Formula & Space group & System & Functional & Electronic density of states near the Fermi level (within about 0.4 eV) [states/eV per atom] \\
\hline
TiCuAl & I4mm & - & hybrid DFT (HSE06) & 0.465 \\
PdRh2Se4 & Fd-3m, cubic & Ru at the Rh position, 25% Ru substitution & r²SCAN+rVV10 & 0.577 \\
TaNb3Mo & P-1, triclinic & Bi at the Ta position, 1 of 6 replaced & DFT (r2SCAN) & 0.962 \\
Mg2ScPd3 & P4/mmm & neutral Mg vacancy, 48-atom cell & MS-PBEl & 0.428 \\